Simulation summary

1. an adlayer of Cp on Al-terminated γ-TiAl(110), 1.37 nm² cell: RPBE//rev-vdW-DF2 (remark: not checked against measurements) integral formation energy per adsorbate at 0.7 nm⁻², CH₄(g)/H₂(g) references 6.55 eV, integral formation energy per adsorbate at 1.5 nm⁻², CH₄(g)/H₂(g) references 6.56 eV, integral formation energy per adsorbate at 2.2 nm⁻², CH₄(g)/H₂(g) references 6.71 eV, integral formation energy per adsorbate at 2.9 nm⁻², CH₄(g)/H₂(g) references 6.79 eV, integral formation energy per adsorbate at 3.7 nm⁻², CH₄(g)/H₂(g) references 7.02 eV
2. CH₃O* on Cu(111), supercell area of 0.9 nm²: optB88-vdW//rev-vdW-DF2 (remark: the surface itself rearranges; at best metastable in rev-vdW-DF2; a forced packing, past saturation) E_f/adsorbate (mean) at 11.1 per nm², gas references CH₄, H₂O and H₂ 1.48 eV
3. an adlayer of CH3O on Hf/N-terminated HfN(100), 1.03 nm² cell: r²SCAN+rVV10//rev-vdW-DF2 (remark: not checked against measurements; lies above a mixture of thinner and denser layers in rev-vdW-DF2; the program warned about an electronic state) E_f/adsorbate (mean) at 2.9 per nm², gas references CH₄, H₂O and H₂ -0.96 eV, E_f/adsorbate (mean) at 3.9 per nm², gas references CH₄, H₂O and H₂ -0.96 eV, E_f/adsorbate (mean) at 5.8 per nm², gas references CH₄, H₂O and H₂ -0.98 eV
4. surface-bound N(CH₃)₂ on the mixed Al/Ni-terminated (110) plane of NiAl, supercell area of 0.94 nm²: optB88-vdW//rev-vdW-DF2 (remark: not checked against measurements; the surface itself rearranges; at best metastable in rev-vdW-DF2; a forced packing, past saturation) E_f/adsorbate (mean) at 7.5 per nm², gas references CH₄, NH₃ and H₂ 2.79 eV
5. an adlayer of Me-amd on Al/Co-terminated CoAl(110), 1.6 nm² cell, Me-amd: N,N'-dimethylacetamidinate: r²SCAN+rVV10//rev-vdW-DF2 (remark: not checked against measurements; the program warned about an electronic state; the slab's lower magnetic state isn't used) E_f/adsorbate (mean) at 1.3 per nm², gas references CH₄, NH₃ and H₂ 3.19 eV
6. an adlayer of NH2 on Ni/Si-terminated NiSi(010) (axes b < a < c), 1.16 nm² cell: optB88-vdW//rev-vdW-DF2 (remark: not checked against measurements; the surface itself rearranges; at best metastable in rev-vdW-DF2; lies above a mixture of thinner and denser layers in rev-vdW-DF2) integral formation energy per adsorbate at 10.4 nm⁻², NH₃(g)/H₂(g) references -0.48 eV
7. CH adlayer on Al-terminated Al₃Ta(110), supercell area of 1.4 nm²: RPBE//rev-vdW-DF2 (remark: not checked against measurements; the surface itself rearranges) integral formation energy per adsorbate at 8.6 nm⁻², CH₄(g)/H₂(g) references 2.10 eV, integral formation energy per adsorbate at 9.3 nm⁻², CH₄(g)/H₂(g) references 2.11 eV, integral formation energy per adsorbate at 10.0 nm⁻², CH₄(g)/H₂(g) references 2.15 eV
8. adsorption layer of CHC on the molybdenum/nitrogen-terminated (001) facet of beta-phase Mo₂N, supercell area of 1.08 nm²: r²SCAN+rVV10//rev-vdW-DF2 (remark: not checked against measurements) integral formation energy per adsorbate at 9.3 nm⁻², CH₄(g)/H₂(g) references 3.32 eV
9. CH₃O adlayer on the Si-terminated TiSi(210) surface (b < c < a), supercell area of 0.97 nm²: rev-vdW-DF2 (remark: not checked against measurements) E_f/adsorbate (mean) at 1.0 per nm², gas references CH₄, H₂O and H₂ -0.14 eV, E_f/adsorbate (mean) at 2.1 per nm², gas references CH₄, H₂O and H₂ -0.15 eV, E_f/adsorbate (mean) at 3.1 per nm², gas references CH₄, H₂O and H₂ -0.12 eV, E_f/adsorbate (mean) at 4.1 per nm², gas references CH₄, H₂O and H₂ -0.11 eV, E_f/adsorbate (mean) at 6.2 per nm², gas references CH₄, H₂O and H₂ 0.00 eV, E_f/adsorbate (mean) at 8.2 per nm², gas references CH₄, H₂O and H₂ 0.13 eV
10. SiF* adlayer on Si–Ti-terminated C54-TiSi₂(131) (cell axes a < b < c), supercell area of 1.11 nm²: rev-vdW-DF2 (remark: not checked against measurements) E_f/adsorbate (mean) at 3.6 per nm², gas references HF, SiH₄ and H₂ -1.82 eV, E_f/adsorbate (mean) at 5.4 per nm², gas references HF, SiH₄ and H₂ -1.77 eV, E_f/adsorbate (mean) at 7.2 per nm², gas references HF, SiH₄ and H₂ -1.65 eV, E_f/adsorbate (mean) at 9.0 per nm², gas references HF, SiH₄ and H₂ -1.58 eV, E_f/adsorbate (mean) at 10.9 per nm², gas references HF, SiH₄ and H₂ -1.47 eV, E_f/adsorbate (mean) at 12.7 per nm², gas references HF, SiH₄ and H₂ -1.34 eV
11. C₂H₅* on Rh(111), supercell area of 1.01 nm²: RPBE//rev-vdW-DF2 (remark: a forced packing, past saturation) integral formation energy per adsorbate at 9.9 nm⁻², CH₄(g)/H₂(g) references 3.27 eV
12. Cp/Si-terminated NbSi₂(10-12), supercell area of 1.53 nm²: RPBE//rev-vdW-DF2 (remark: not checked against measurements; the surface itself rearranges) integral formation energy per adsorbate at 5.2 nm⁻², CH₄(g)/H₂(g) references 7.61 eV, integral formation energy per adsorbate at 5.9 nm⁻², CH₄(g)/H₂(g) references 7.90 eV